Q: What does G0W0@ωB97X-D3(BJ)//ωB97X-D3(BJ) give for gaseous TeO2(OH)2 (name: dihydroxodioxotellurium)?
A: The binding energy of occupied level 1, counted from the highest, with levels of like energy grouped is 12.0 eV.

Task: estimate the DFT-HSE06 result for interstitial H in amorphous In-Al-Zn oxide (In:Al:Zn = 3:1:2) (154-atom sample no. 6) (remark: a learned potential made the glass; the activation energy is too high, to judge by measurements on In-Ga-Zn oxides).
Answer: long-range diffusion barrier relative to the most stable site, q = +1 1.11 eV